Compound, Case, Functional, Remark, Gain of s electrons in the atom's sphere (relative to the same atom without the defect)
a-InGaZnO4 (cooling rate 270 K/ps), "Ga atom (with a share of the trapped electrons; neighbours O at 1.84, 1.96 and 1.99 Å; nearest metal Ga at 2.46 Å; 3.64 Å from the defect) at interstitial H (charge -1; as a hydroxyl; nearest metals Zn at 2.6 Å, In at 2.6 Å, In at 2.7 Å, Ga at 3.0 Å and In at 3.4 Å)", DFT-r2SCAN, "a learned potential made the glass; metals trap two of the electrons, and in HSE06 such forms are almost never as stable as charge +1", 0.12